[r2SCAN+rVV10] Ag2InAlTe4 (I-4), (101) surface, ending in Ag over Te and Ag, from the bulk band edges: electron affinity (EA) = 4.17 eV
[r²SCAN] monoclinic SmCuS2 (#14), (010) face, Sm termination above S, from the bulk band edges (remark: 4f levels left out): electron affinity (EA) = 2.06 eV
[r²SCAN] SbO(SO4) (P-1), (001) surface, ending in half a plane of Sb over O, from the bulk band edges: electron affinity (EA) = 4.50 eV
[HSE06] orthorhombic Al4SnO7 (#31), (110) face, O termination above Sn, from the bulk band edges: electron affinity (EA) = 2.26 eV
[r²SCAN] tetragonal K3O(NO2) (#108), (100) face, K termination above O, from the bulk band edges: electron affinity (EA) = 1.63 eV
[r²SCAN] double perovskite Ba2CaTeO6, (111) face, a half layer of Ca termination above Ba, from the bulk band edges: electron affinity (EA) = -0.70 eV
[r²SCAN] monoclinic Sc2GeO5 (#15), (001) face, GeO termination above Sc, from the bulk band edges: electron affinity (EA) = 1.58 eV
[r2SCAN+rVV10] CdZnTe2 (R3m), (01-18) surface, ending in Te over CdZnTe, from the bulk band edges: electron affinity (EA) = 4.19 eV
[r²SCAN] sillenite Bi12TiO20, (100) face, 2 O termination above Bi2O2, from the bulk band edges: electron affinity (EA) = 3.07 eV
[r2SCAN+U] tetragonal NiAl2O4 (nickel aluminate) (#91), (110) face, a half layer of Al termination above Ni2Al2O6, from the bulk band edges: electron affinity (EA) = 1.54 eV
[r2SCAN+rVV10] orthorhombic Ca2MgSb2 (#36), (010) face, Ca termination above Sb, from the bulk band edges: electron affinity (EA) = 2.69 eV
[r²SCAN] zinc-blende BeS (F-43m), (110) surface, ending in BeS over BeS, from the bulk band edges: electron affinity (EA) = 3.12 eV
[HSE06] tetragonal HfTi2Pd4Sb4 (#121), (001) face, a half layer of Pd termination above Sb, from the bulk band edges: electron affinity (EA) = 3.58 eV
[HSE06] triclinic C30H28CuN8O6S2 (#2), (010) face, S termination above C, N, H (out of H2N), Cu, C, HN (out of H2N) and C, from the bulk band edges: electron affinity (EA) = 4.56 eV
[r²SCAN] rhombohedral Sc2(SO4)3 (scandium sulfate) (#167), (10-14) face, ScO2 termination above O, from the bulk band edges: electron affinity (EA) = 2.58 eV
[r²SCAN] monoclinic Sm2Ta2O7Cl2 (#12), (001) face, O termination above SmO2, from the bulk band edges (remark: 4f levels left out): electron affinity (EA) = 3.32 eV